crystal; symmetry; case; method; remark; energy relative to fcc [meV atom⁻¹]
hcp Au; P63/mmc; started as hcp; GAM; doubtful; 3.12